When an O atom (bonded to 2 In, 1 Ga and 1 Zn at 1.83 to 2.36 Å) in InGaZnO4 (amorphous, low density, 5.24 g/cm³) (undefected host, quenched structure no. 3) is calculated with r2SCAN meta-GGA (remark: such values missed their lab check; a learned potential made the glass), the ¹⁷O C_Q is -2.52 MHz and the η (EFG) is 0.56.